Calculations on Mg on Hf's site next to N on O's site in monoclinic HfO2 (P21/c) (charge +2, spin 1/2, on the O site with 3 Hf at a mean 2.08 Å, about C1 symmetry, nucleus: Hf with 7 O at 2.07 to 2.26 Å, 3.31 Å from the atom with the most spin) with r2SCAN on HSE06 geometries (remark: the isotropic part lacks core polarization) yield an A_iso(¹⁷⁷Hf) of 22.4 MHz and a ¹⁷⁷Hf anisotropic hyperfine parameter b (A∥ = a + 2b) of 2.47 MHz.